Computed values

[HSEsol] Mg2HfGa [P4/mmm]: lowest q = 0 optical phonon frequency ν_opt (minus sign if imaginary) = 141.6 cm-1
[HSE06+D3(BJ)] C₁₀H₄F₃NO₂S [P2₁/c], external pressure of 8 GPa: lowest q = 0 optical phonon frequency ν_opt (minus sign if imaginary) = 32.28 cm-1
[PET-OMAD-S+D3(BJ) (machine-learned potential)] Bi4SeSTe4 [Pm]: lowest q = 0 optical phonon frequency ν_opt (minus sign if imaginary) = 37.83 cm-1
[GGA-PBEsol] BiNaSTe [R3m]: lowest q = 0 optical phonon frequency ν_opt (minus sign if imaginary) = 81.07 cm-1, one-third of the trace of the high-frequency dielectric tensor = 11.56, static refractive index n(0) averaged over directions = 3.400
[MACE-MPA-0 (machine-learned potential)] GaIn₆P₂Sb₅ [R3m]: lowest q = 0 optical phonon frequency ν_opt (minus sign if imaginary) = 20.15 cm-1
[optB88-vdW] NbMo [Pm-3m], -3% uniaxial strain along [110]: lowest q = 0 optical phonon frequency ν_opt (minus sign if imaginary) = 241.2 cm-1
[PET-OMAD-S (machine-learned potential)] ordered CdSnS₀.₅Te₁.₅ [P4/mmm]: lowest q = 0 optical phonon frequency ν_opt (minus sign if imaginary) = -92.67 cm-1
[PET-OMat-S (machine-learned potential)] Co₃Pt₅ [P4/mmm]: lowest q = 0 optical phonon frequency ν_opt (minus sign if imaginary) = 48.77 cm-1
[EAM (force field)] Al₅NiTiW [P2] (remark: doubtful: it relaxed to a cell whose proportions differ from the given one's by over 8%): lowest q = 0 optical phonon frequency ν_opt (minus sign if imaginary) = 47.91 cm-1
[vdW-DF-cx] NaFeP [P4/nmm]: lowest q = 0 optical phonon frequency ν_opt (minus sign if imaginary) = 184.1 cm-1
[PET-OMat-S (machine-learned potential)] Fe₃GeN [Cmcm]: lowest q = 0 optical phonon frequency ν_opt (minus sign if imaginary) = 109.0 cm-1
[SevenNet-0 (machine-learned potential)] BaO₆SnV₂ [P4/mmm]: lowest q = 0 optical phonon frequency ν_opt (minus sign if imaginary) = -125.7 cm-1